{"compound": "trigonal Zn6CuHf2", "space_group": "P-3m1, no. 164", "method": "r2SCAN", "shear modulus [GPa]": 30.8, "Young's modulus [GPa]": 84.9, "Poisson ratio": 0.38, "density [g/cm³]": 9.76, "hydrostatic bulk modulus [GPa]": 116, "universal anisotropy index": 3.4}
{"compound": "γ-Zr(H2PO4)(PO4)·2H2O", "experiment": "density 2.43 g/cm³ (γ)", "method": "r2SCAN+rVV10", "shear modulus [GPa]": 15.4, "Young's modulus [GPa]": 39.5, "Poisson ratio": 0.28, "density [g/cm³]": 2.48, "hydrostatic bulk modulus [GPa]": 24.3, "universal anisotropy index": 7.3}